DFT results

With PBEsol, we obtain for CdAu2SiTe4 (space group I-42m) a heat of formation of -0.1 eV/atom.
With PET-MAD-S 1.6 (machine-learned potential), we obtain for YScAu2Pb2 (space group P3m1) a heat of formation of -0.6 eV/atom.